DFT results

According to DFT-HSE06, PtTiSi in F-43m has a calculated smallest direct gap of 2.636 eV.